* zinc-blende ZnS, manganese incorporated on the zinc sublattice (MnZn), 1 in 16: sX-LDA calculated widest gap near the Fermi level 2.897 eV, calculated gap between filled and empty levels 2.897 eV, net spin moment of the cell 5 μB, largest spin moment on one atom 4.659 μB [lab value: undoped ZnS (β, F-43m): band gap = 3.66 eV]
* Cs2Hg3I8 (P1): HSE12s calculated widest gap near the Fermi level 2.715 eV, calculated gap between filled and empty levels 2.715 eV
* Sn3Ge3Se5Te (P3m1), neutral tin vacancy (VSn) (site 1 of 3), 36-atom cell: r2SCAN meta-GGA calculated widest gap near the Fermi level 0.402 eV, calculated gap between filled and empty levels 0.000 eV
* monoclinic SnF2: DFT (PBEsol) calculated widest gap near the Fermi level 3.038 eV, calculated gap between filled and empty levels 3.038 eV
* Ga3AlN3P (Pm), Si substituting for Ga (site 1 of 3), 1 in 12: r2SCAN meta-GGA calculated widest gap near the Fermi level 0.279 eV, calculated gap between filled and empty levels 0.000 eV
* Hf2Sn2S5Se3 (Pm): optB86b-vdW calculated widest gap near the Fermi level 0.525 eV, calculated gap between filled and empty levels 0.525 eV
* CsOsNO3 (Pnma): HSE06 hybrid DFT calculated widest gap near the Fermi level 4.501 eV, calculated gap between filled and empty levels 4.501 eV
* B5P2AsSb2 (R3m), bismuth incorporated on the antimony sublattice (BiSb) (site 2 of 2), 1 in 6: B1WC calculated widest gap near the Fermi level 1.115 eV, calculated gap between filled and empty levels 1.115 eV
* Cd5Zn3S7Te (Cm), neutral sulfur vacancy (VS) (site 5 of 5), 32-atom cell: HSE06 hybrid DFT calculated widest gap near the Fermi level 1.733 eV, calculated gap between filled and empty levels 1.733 eV
* Cs3KCl4 (Cmmm), neutral antisite cesium on the potassium sublattice (CsK), 32-atom cell: DSH calculated widest gap near the Fermi level 8.618 eV, calculated gap between filled and empty levels 8.618 eV
* ZnBi2O6 (P-31m): HISS calculated widest gap near the Fermi level 1.890 eV, calculated gap between filled and empty levels 1.890 eV [lab value: ZnBi2O6 (P42/mnm): optical gap = 1.7 eV (diffuse reflectance)]
* Ba3In2O5Se (P4/mmm), neutral interstitial barium (Ba(i)), 33-atom cell: GW (G₀W₀@r2SCAN) calculated widest gap near the Fermi level 1.565 eV, calculated gap between filled and empty levels 0.924 eV
* MgZn5S3Se3 (Pm), As substituting for S (site 1 of 3), 1 in 6: HSE06 hybrid DFT calculated widest gap near the Fermi level 1.875 eV, calculated gap between filled and empty levels 0.000 eV
* Si2N2O (Cmc21), Pt substituting for Si, 1 in 16: HSE06 hybrid DFT calculated widest gap near the Fermi level 2.567 eV, calculated gap between filled and empty levels 2.021 eV
* Li2MnTeO6 (C2): r2SCAN meta-GGA calculated widest gap near the Fermi level 2.156 eV, calculated gap between filled and empty levels 2.156 eV
* hexagonal YGaO3 (P63cm), arsenic incorporated on the gallium sublattice (AsGa), 1 in 6: GW (G₀W₀@r2SCAN) calculated widest gap near the Fermi level 3.653 eV, calculated gap between filled and empty levels 3.653 eV